Crystal  Symmetry  System  experiment  Theory  Remark  Result
BaPdTe  I41md  Vac_Ba defect, defect formation energy minimized over growth conditions  -  r²SCAN+rVV10 with HSE06 band edges  further charges may be stable  formation energy at the VBM for charge state -2 2.16 eV
(10-14)-oriented CaGa2As2 surface  R-3m  outermost layer Ga, subsurface CaAs2, from the bulk band edges  -  HSE  -  ionisation energy 3.20 eV
alpha-moly disilicide  I4/mmm  P in dilute solid solution  -  r²SCAN  it replaces Si; with a chemical potential of -0.55 eV for the replaced atom  enthalpy of dissolution of the solute from its elemental form -0.22 eV
TaVO5  P21/c  interstitial Ta  -  r²SCAN with HSE06 band edges  further charges may be stable  emission FWHM at 300 K for hole capture in charge state +4 0.78 eV
Zr2Pt2GaSb  I-42d  Vac_Ga defect, defect formation energy minimized over growth conditions  -  r²SCAN with HSE06 band edges  further charges may be stable  formation energy at the VBM for charge state 0 2.91 eV; formation energy at the VBM for charge state -2 4.64 eV; formation energy at the VBM for charge state -3 5.72 eV
(10-10)-oriented Y6MnGe2S14 surface  P3  outermost layer S, subsurface S and Y, from the bulk band edges  -  r²SCAN  -  ionisation energy 5.56 eV
LaHP2O7·3H2O  Aea2  -  -  r²SCAN+rVV10  -  monolayer electron affinity 1.93 eV; monolayer thickness excluding van der Waals radii 8.18 Å; stacking period per layer in the parent crystal 9.10 Å; min. interlayer contact length 1.75 Å
red copper oxide (Cu2O)  I41/amd  (112) surface plane, outermost layer Cu, subsurface O, from the bulk band edges  Cu2O (Pn-3m): electron affinity = 3.1 eV (approximate value)  HSE  -  E_vac − E_CBM 5.04 eV
(001)-oriented Hg2SnS2Br2 surface  P21/c  outermost layer S, subsurface Hg, Hg (out of HgBr2) and S, from the bulk band edges  -  HSE  -  ionisation energy 6.32 eV
zinc-blende SiGe  F-43m  Sn on Ge's site next to interstitial F, an ordered alloy  -  HSE  -  (+1/-1) thermodynamic transition level above the valence band edge 0.38 eV; (+1/-1) thermodynamic transition level below the conduction band edge 0.71 eV
Ba2TiSnO6  Fm-3m  La_Ba defect  -  r²SCAN with HSE06 band edges  further charges may be stable  number of singly occupied orbitals in the +1 charge state 0.00; number of singly occupied orbitals in the 0 charge state 1
(010)-oriented C6H12Cl2GeSe2 surface  Cmc21  outermost layer H, subsurface GeCSe2  -  r²SCAN+rVV10  -  displacement of surface hydrogen atoms away from the middle of the slab -0.06 Å
Ba2CaBi2  Cmc21  Vac_Ba defect, site at 0 0.04 0, multiplicity 4, Wyckoff letter a  -  HSE  further charges may be stable  (+2/-2) thermodynamic transition level above the valence band edge 0.37 eV; (+2/-2) thermodynamic transition level below the conduction band edge 0.99 eV
(10-14)-oriented B6C surface  R-3m  outermost layer B, subsurface 2 B  -  r²SCAN  -  directionally averaged tensile surface stress -4.1 N/m
Mg2CdS3  Fdd2  Mg_Cd defect  -  r²SCAN with HSE06 band edges  -  (+1/0) thermodynamic transition level above the valence band edge 0.07 eV; (+1/0) thermodynamic transition level below the conduction band edge 3.50 eV
(40-1)-oriented InCr5Se8 surface  Cm  outermost layer Se, subsurface Cr, Se, 2 Se, Cr and In, from the bulk band edges  -  HSE  -  E_vac − E_CBM 5.05 eV
AgInO(SO4)  C2/c  (110) surface, ending in O over AgOS, from the bulk band edges  -  HSE  -  E_vac − E_CBM 4.69 eV
Y5Mn2Te2  Cmcm  -  -  r²SCAN+rVV10  -  modulus of the Mn atomic spin moment with SO coupling 3.51 μB
Li2TaNbO6  R3  Vac_Ta defect  -  r²SCAN with HSE06 band edges  -  number of singly occupied orbitals in the +3 charge state 0.00; number of singly occupied orbitals in the +2 charge state 1; number of singly occupied orbitals in the +1 charge state 0.00; number of singly occupied orbitals in the 0 charge state 1; number of singly occupied orbitals in the -5 charge state 0.00
(001)-oriented Ag2CdSiTe4 surface  I-42m  outermost layer half a layer of Ag, subsurface 2 Te, from the bulk band edges  -  r²SCAN+rVV10  -  E_vac − E_CBM 4.15 eV
(001)-oriented Mg4NiPt3 surface  I4/mmm  outermost layer half a layer of Pt, subsurface 2 Mg  -  r²SCAN  -  work function φ 4.14 eV
(0001)-oriented Sc2InSe surface  P63/mmc  outermost layer In, subsurface Sc and, on the other side, outermost layer Sc, subsurface Se  -  r²SCAN  -  γ_avg 1.52 J m⁻²; mean direction-averaged surface stress (tensile positive) 1.7 N/m
4H-carborundum  -  W interstitial migration, q = 0  -  RPA+ on r²SCAN's orbitals  this method missed its lab check  E_m in the (0 0 1) plane 3.19 eV
(001)-oriented SrAg2Sn2 surface  I4/mmm  outermost layer Sn, subsurface 2 Ag  -  r²SCAN  -  work function φ 4.30 eV